Computed values

## Pca2₁ HfO$_{2}$ with 6.25% In on cation sites, compensated by vacancies on 1.56% of O sites, (001) epitaxial film, 0% biaxial strain, alloy modeled by one Hf$_{30}$In$_{2}$O$_{63}$ SQS
r2SCAN+rVV10 results
average dynamical charge of In, Born (transverse): 3.61 e
average dynamical charge of Hf, Born (transverse): 5.17 e
average dynamical charge of O, Born (transverse): -2.58 e

## t-phase Hf$_{0.5}$Zr$_{0.5}$O$_{2}$ (space group P42/nmc) with 3.12 cation% In and 3.12 cation% Ta, no applied stress, one SQS realization with cell contents Hf$_{15}$Zr$_{15}$InTaO$_{64}$
r2SCAN+rVV10 results
remark: the cell is held, and may deform if free
average dynamical charge of In, Born (transverse): 3.61 e
average dynamical charge of Hf, Born (transverse): 5.32 e
average dynamical charge of Zr, Born (transverse): 5.40 e
average dynamical charge of Ta, Born (transverse): 6.21 e
average dynamical charge of O, Born (transverse): -2.67 e

## Pca2₁ HfO$_{2}$ with 18.8% In on cation sites, compensated by vacancies on 4.69% of O sites, no applied stress, one SQS realization with cell contents Hf$_{26}$In$_{6}$O$_{61}$
r2SCAN+rVV10 results
average dynamical charge of In, Born (transverse): 3.54 e
average dynamical charge of Hf, Born (transverse): 5.12 e
average dynamical charge of O, Born (transverse): -2.53 e

## In/Nb co-substituted ZrO$_{2}$ (monoclinic, P21/c) with cation fractions of 3.12% and 3.12%, respectively, no applied stress, one SQS realization with cell contents Zr$_{30}$InNbO$_{64}$
r2SCAN+rVV10 results
average dynamical charge of In, Born (transverse): 3.72 e
average dynamical charge of Zr, Born (transverse): 5.31 e
average dynamical charge of Nb, Born (transverse): 6.25 e
average dynamical charge of O, Born (transverse): -2.65 e